Crystal	Symmetry	Theory	Total magnetic moment per atom [μ_B/atom]
GaCr$_2$	I4/mmm	r2SCAN	0.0
Sc$_2$SiO$_5$	C2/c	HSE06	0.0